First-principles data

We ran r²SCAN on VTi5C6 (C2/m) (+0.75% biaxial strain in the (100) plane) and found that its longest C–neighbour distance in the first coordination sphere is 2.186 Å and its relative change in the (100) interplanar spacing is -0.375 %.

We ran r²SCAN on CNNbZr (Pmma) (biaxial ε∥ = +1%, (001) plane) and found that its longest C–neighbour distance in the first coordination sphere is 2.313 Å and its relative change in the (001) interplanar spacing is -0.554 %.

When C5H8F4N2O (C2/c) (at a pressure of 1.5 GPa) is calculated with r²SCAN+D3(BJ), the longest C–neighbour distance in the first coordination sphere is 1.540 Å and the ΔV/V is -7.881 %.

When C12H10N2Te2 (P1) (at a pressure of 3 GPa) is calculated with r²SCAN+D3(BJ), the longest C–neighbour distance in the first coordination sphere is 1.492 Å and the ΔV/V is -13.47 %.

When C2H6N10S2 (P-1) (biaxial ε∥ = +0.5%, (001) plane) is calculated with HSE06+D3, the longest C–neighbour distance in the first coordination sphere is 1.446 Å and the relative change in the (001) interplanar spacing is -0.336 %.

When C5H5NO3 (Pnma) (at a pressure of 2 GPa) is calculated with r²SCAN+D3(BJ), the longest C–neighbour distance in the first coordination sphere is 1.467 Å and the ΔV/V is -9.384 %.

We ran r²SCAN+D3(BJ) on C6H6N2O2Te (P-1) and found that its longest C–neighbour distance in the first coordination sphere is 1.466 Å.

We ran HSE06+D3 on C10H8Br2F2Sb2Pt (P-1) (+1% biaxial strain in the (100) plane) and found that its longest C–neighbour distance in the first coordination sphere is 1.398 Å and its relative change in the (100) interplanar spacing is -0.616 %.

When C2ClNO (P-1) (at a pressure of 1 GPa) is calculated with HSE06+D3, the longest C–neighbour distance in the first coordination sphere is 1.194 Å and the ΔV/V is -10.61 %.

We ran rVV10 on C4H4I2ZnN2 (Imma) (at a pressure of 6 GPa) and found that its longest C–neighbour distance in the first coordination sphere is 1.084 Å and its ΔV/V is -16.45 %.

We ran r²SCAN on CSi7Sn4 (Pm) (biaxial ε∥ = -1%, (010) plane) and found that its longest C–neighbour distance in the first coordination sphere is 1.904 Å and its relative change in the (010) interplanar spacing is 0.746 %.

We ran r²SCAN+D3(BJ) on C10H18Br2N4S2Sn (P-1) (at a pressure of 1 GPa) and found that its longest C–neighbour distance in the first coordination sphere is 1.349 Å and its ΔV/V is -6.710 %.

We ran r²SCAN+D3(BJ) on C4N5Se3 (P-1) (biaxial ε∥ = -2%, (001) plane) and found that its longest C–neighbour distance in the first coordination sphere is 1.464 Å and its relative change in the (001) interplanar spacing is 1.192 %.

We ran r²SCAN+D3(BJ) on C4F12O5Sb2 (C2/c) (at a pressure of 1 GPa) and found that its longest C–neighbour distance in the first coordination sphere is 1.340 Å and its ΔV/V is -7.250 %.

When post-aragonite CCaO3 (Pmmn) (at a pressure of 4 GPa) is calculated with r²SCAN, the longest C–neighbour distance in the first coordination sphere is 1.299 Å and the ΔV/V is -4.800 %.

When CH3N3O2S (P-1) (+3% uniaxial strain along [001]) is calculated with HSE06+D3, the longest C–neighbour distance in the first coordination sphere is 1.090 Å and the mean transverse strain ε_trans is -1.387 %.